First-principles data

Formula & Space group & System & Theory & Calculated band gap E$_{g}$ [eV] \\
\hline
orthorhombic TiIn$_{2}$O$_{3}$ & #62 & (100) slab, 6.0 Å film & hybrid DFT (HSE06) & 2.32 \\